{"compound": "bare (111) face of copper", "system": "H2O adsorbed on a full inhibitor layer of 3-hexyne (bound by hexyne → C6H9* + ½ H2; 2.7 per nm²), surface cell area 1.48 nm²", "method": "r2SCAN+rVV10", "closest H···Cu contact, H of the molecule to Cu of the surface [angstrom]": 2.56, "Bader charge of the adsorbate [e]": -0.05}